{"formula": "bare monoclinic HfO2(001)", "case": "N atom (bonded to 2 C and Si, and to Hf of the surface) of intact adsorbed SiMe3(NMe2), coverage 0.95 per nm²", "xc": "HSE06 ΔSCF on r²SCAN+rVV10 geometries", "remark": "not checked against measurements; the surface is metastable, as it has a lower form; a bond of the surface opens", "ΔE_B(N 1s) relative to N bound to one Si and 2 C in gaseous (CH3)3SiN(CH3)2 [eV]": 1.37}